Compound, Symmetry, Case, observed, Theory, Remark, Result
Ti8CO4, "P-4m2, no. 115", "neutral Ti interstitial, 26-atom supercell, elemental reference states", -, PBEsol, -, E_form 5.21 eV
RhPd12Ag3 intermetallic, "P4/mmm, no. 123", -, -, r2SCAN, -, maximum local spin moment 1.359 Bohr magnetons
rubidium copper vanadium sulfide (RbCu2VS4), "Ama2, no. 40", "P-for-S substitution (next to 2 Cu and 1 V), on 1 of 16 sublattice sites", -, r2SCAN+D3(BJ), -, net spin magnetic moment per cell 1 Bohr magnetons
Ge2OF4, "Cc, no. 9", "neutral H in an interstitial position, 28-atom supercell", -, LDA, -, net spin magnetic moment per cell 1 Bohr magnetons; maximum local spin moment 0.681 Bohr magnetons
CuC4N3, "Ima2, no. 46", -, -, rev-vdW-DF2, -, atomic volume 14.0 Å³ per atom
Rh3Pt5 intermetallic, "C2, no. 5", "neutral Pt vacancy (next to 8 Pt and 4 Rh), Rh-rich limit, 32-atom supercell", -, PET-OMat-S (machine-learned potential), -, E_form 1.07 eV
zirconium nickel silicide (ZrNiSi), "P4/nmm, no. 129", "(0 0 1)-oriented surface, 6.3 Å thick", -, r2SCAN, -, density of states within about 0.2 eV of the Fermi energy 0.457 states/eV per atom
BaZnAlSi2, I-4m2, -, -, HSEsol, -, computed energy gap 0.00 eV
Hf2TaSe6, R-3, "sheet, 3 layers", -, rVV10, -, computed energy gap 0.00 eV
yttrium palladium silicide (Y2Pd5Si2), "P4/mmm, no. 123", "neutral Si vacancy, 36-atom supercell, elemental reference states", -, r2SCAN+SOC, -, E_form 2.35 eV
SnSi4CGe4, "I-4m2, no. 119", "P-for-C substitution, on 1 of 5 sublattice sites", -, r2SCAN+SOC, -, substitutional energy -3.15 eV
In2MgGeN4, "I-42m, no. 121", "Cu-for-Mg substitution, on 1 of 5 sublattice sites", -, HSE06, -, computed widest gap in the density of states around E_F 1.800 eV; computed energy separation between the highest filled and lowest empty states 1.800 eV; net spin magnetic moment per cell 1 Bohr magnetons; maximum local spin moment 0.653 Bohr magnetons
Ti2PtAgAl2 intermetallic, "P-6m2, no. 187", "(11-20)-oriented surface, 8.8 Å thick", -, optB88-vdW, -, vacuum work function 4.74 eV
lead cadmium sulfide (Pb3Cd2S5), "C2/m, no. 12", "Ga-for-Pb substitution (site 1 of 2), on 1 of 9 sublattice sites", -, PBEsol, -, substitutional energy 0.72 eV
(1 0 1) ordered Li2S0.5Se0.5 surface, "P4/mmm, no. 123", 13.4 Å thick, -, vdW-DF2, -, ionisation energy 4.87 eV
WAl12 intermetallic, "Im-3, no. 204", "Ti-for-Al substitution, Ti doping level: 8.33%", -, r2SCAN, -, density of states within about 0.4 eV of the Fermi energy 0.453 states/eV per atom
calcium platinum silicide (Ca2Pt6Si3), "P31m, no. 157", "In-for-Si substitution, on 1 of 9 sublattice sites", -, WC, doubtful: it includes the strain energy of another functional's geometry, substitutional energy 1.60 eV
zinc-blende BeSe, F-43m, "Bi substituting for Se, 1 in 27", undoped BeSe (F-43m): band gap = 4.2 eV, HSE06, -, computed widest gap in the density of states around E_F 2.129 eV; computed energy separation between the highest filled and lowest empty states 0.000 eV; net spin magnetic moment per cell 1 Bohr magnetons; maximum local spin moment 0.185 Bohr magnetons
(10-10) Cs3F2Cl surface, "P-3m1, no. 164", 15.2 Å thick, -, HISS, -, CBM depth below vacuum 0.99 eV
YC, C2/m, "(010) surface, 3.5 Å film", -, r2SCAN, -, vacuum work function 2.67 eV
FeIrPt6 intermetallic, "I4/mmm, no. 139", -, -, r2SCAN, without LO-TO splitting, highest optical phonon frequency at Γ 217 cm-1
ordered MoVS1.5Se2.5, "Pm, no. 6", "Nb-for-Mo substitution (next to 4 S and 2 Se), on 1 of 4 sublattice sites", -, rev-vdW-DF2, -, density of states within about 0.4 eV of the Fermi energy 0.610 states/eV per atom; spin polarisation near the Fermi level -1.15 %; net spin magnetic moment per cell 0.504 Bohr magnetons; maximum local spin moment 0.194 Bohr magnetons
yttrium rhodium gallium silicide (YRh2GaSi), "P4/nmm, no. 129", "(1 0 0)-oriented surface, 8.1 Å thick", -, HSE06, -, computed energy gap 0.00 eV
copper cadmium oxide (Cu2CdO4), "I41/a, no. 88", -, -, LDA, -, G_VRH 54.02 GPa; E_Hill 145.2 GPa; C11 205.8 GPa; C12 105.7 GPa